DFT results

HSE06 hybrid DFT gives Ca on the Zr site next to Ta on the Zr site in monoclinic ZrO2 [No. 14] (charge -2, spin 1/2, about C1 symmetry, nucleus: Zr with 7 O at 1.98 to 2.34 Å, 3.9 Å from the atom with the most spin) (remark: not checked against measurements) a ⁹¹Zr nuclear quadrupole coupling constant (NQCC) of -33.5 MHz and an asymmetry of the EFG tensor of 0.37.